DFT results

Ge dangling bond (backed by three O) after H addition, near the GeO2/Ge(110) interface, within non-crystalline GeO2, 2.0 Å from interface no. 2 by DFT (r2SCAN) (remark: one site in one model; shallow levels aren't counted; a lower structure may be missing) -> Fermi-level-independent charge state within the band gap of Ge 0.00 e